CsGeBr2Cl in Cmcm, orthorhombic by r2SCAN+rVV10 with independent particles and HSE06's gap, at 589 nm => birefringence Δn at 589 nm for a photon energy below the direct gap 0.135, refractive index at 589 nm (for photon energies below the direct gap) 2.23